With DFT-r2SCAN, we obtain for a neutral scandium monovacancy in Ti2Sc2GeSi [P4mm, #99] (under Sc-rich growth conditions, 1a site at x = 0, y = 0, z = 0) (remark: ends as Ti on Sc's site beside a vacancy of Ti) a formation energy of 2.90 eV.

Calculations on a neutral germanium monovacancy in Ag2BaGeS4 [I-42m, #121] (Ge-rich conditions) with DFT-r2SCAN yield a formation energy of 3.71 eV.

Calculations on a neutral iron monovacancy in ε-Al8Fe5 (lattice site 12e, (x, y, z) = (0.36, 0, 0), at the Fe-rich chemical potential) with DFT-r2SCAN (remark: ends as Al on Fe's site beside a vacancy of Al) yield a formation energy of 0.60 eV.

Calculations on a neutral lanthanum monovacancy in GaMgLa [P-62m, #189] (La-rich conditions) with DFT-r2SCAN (remark: ends as Mg on La's site beside a vacancy of Mg) yield a formation energy of 2.79 eV.

With DFT-r2SCAN, we obtain for a neutral zinc monovacancy in Zn4Cu2Sr9O14 [C2/m, #12] (4i, frac. coords. 0.39 0 0.8, μ_Zn at the Zn-rich limit) (remark: ends as Cu on Zn's site, 4.7 Å from a vacancy of Cu) a formation energy of 3.15 eV.

With DFT-r2SCAN, we obtain for a neutral oxygen monovacancy in Cu2CaO4 [I41/a, #88] (O-rich conditions) a formation energy of 2.07 eV.

With DFT-r2SCAN, we obtain for a neutral Ga vacancy in chalcopyrite CuGaS2 [I-42d] (Ga-rich) (remark: ends as Cu on Ga's site beside a vacancy of Cu) a formation energy of 2.57 eV.

Calculations on a neutral platinum monovacancy in L12-ordered Pt3Co (Pt-rich conditions) with DFT-r2SCAN (remark: ends as Co on Pt's site, 4.7 Å from a vacancy of Co) yield a formation energy of 1.13 eV.